AlIn$_{4}$N$_{2}$As$_{3}$(11-20) slab (No. 160), 5.9 Å film by r2SCAN -> surface energy σ 0.58 J/m²